According to r2SCAN meta-GGA, Mo<sub>3</sub>N<sub>4</sub> (space group P-31m) has a density of 7.68 g/cm³, a cohesive energy of 5.65 eV/atom and a states at Fermi level of 0.11 per eV per atom.

At the r2SCAN meta-GGA level, ScRuIr<sub>5</sub>SnB (space group Imm2) shows a magnetic moment of 0.00 μB per atom.

At the r2SCAN meta-GGA level, Mo4Si (space group R-3c) shows a volume of 14.9 Å³ per atom.

According to r2SCAN+rVV10, Cu2Ge2Te3 (space group P63/mmc) has a density of 5.83 g/cm³, an energy above competing phases of 117 meV/atom, a cohesive energy of 3.39 eV/atom and a states at Fermi level of 0.21 per eV per atom.

At the r2SCAN+U level, AlCrO<sub>3</sub> (space group P321) shows a density of 4.64 g/cm³.

According to HSE06 hybrid DFT, K2SeI6 (space group P21/c) has a calculated least direct gap of 1.99 eV and a calculated band gap with spin-orbit coupling of 1.66 eV.

According to r2SCAN+rVV10, ScTi<sub>3</sub>Sb<sub>4</sub> (space group R-3m) (remark: the magnetic order is undecided) has a largest atomic moment of 0.17 μB, a magnetisation of 0.00 T, a size of the spin polarisation at Fermi level of 0.00 % and a lead of parallel spins over the best other order of 0.0 meV per magnetic atom.

According to r2SCAN+rVV10, Hg<sub>2</sub>IF (space group P-42<sub>1</sub>m) has a volume of 28.4 Å³ per atom.

At the HSE06 hybrid DFT level, BiNbReO<sub>6</sub> (space group P2<sub>1</sub>/c) shows a magnetic moment of 0.00 μB per atom.

According to r2SCAN meta-GGA, Ta<sub>2</sub>Os<sub>3</sub>In (space group P-3m1) has a density of 18.03 g/cm³, an energy above competing phases of 112 meV/atom, a cohesive energy of 7.28 eV/atom and a states at Fermi level of 0.85 per eV per atom.

At the r2SCAN meta-GGA level, LaV<sub>3</sub>SiBi (space group Pmm2) shows a formation energy of -0.59 eV per atom.

According to PBEsol+DMFT at 600 K with a fixed double counting, paramagnetic, NbFeSi (space group Pnma) (double counting: fixed, bands: pbesol, kelvin: 600) has a paramagnet's gap by DMFT of 0.0 eV, a mass enhancement by DMFT of 2.50, an electronic heat capacity coefficient γ by DMFT, per formula unit of 27.4 mJ/(mol K²), a paramagnet's largest lasting local moment along one axis by DMFT of 1.10 μB and a largest instantaneous local moment along one axis by DMFT of 1.97 μB.